Compound  System  Method  Remark  Thermodynamic charge-state transition energy (0/-1) measured from the valence band top of amorphous InGa3Zn2O8 [eV]
O interstitial near the amorphous HfO2/amorphous InGa3Zn2O8 interface  0.1 Å into the amorphous HfO2 from interface 2, bonded to 1 Hf + 2 O at charge +2, bonded to 2 Hf + 1 In at charge -2  r2SCAN  one site in one model; a metastable level in HSE06; the same calculation in HSE06 missed its lab check  1.10